First-principles data

(101̄0) Ti₅Ru surface in P6₃/mmc, #194, slab thickness = 14.1 Å; r²SCAN+SOC (remark: doubtful: it includes the strain energy of another functional's geometry); surface formation energy 1.75 J m⁻²